Computed values

[ωB97M-V without VV10//ωB97X-D3(BJ)] gaseous MoMeF5, name: pentafluoro(methyl)molybdenum: dipole moment = 2.42 D
[r2SCAN] rock-salt SnP: lattice parameter a = 5.552 Å; vs experimental value: a = 5.536 Å (NaCl type, high-pressure phase quenched to ambient, powder X-ray diffraction)